Calculated properties

[r2SCAN+rVV10] BCl3 adsorbed on Ge(100)-(2×1), with one H on each dimer atom, coverage 0.78 per nm², intact: shortest bond from adsorbate B to surface H = 1.44 Å, largest change in B-Cl bond length on adsorption = 0.068 Å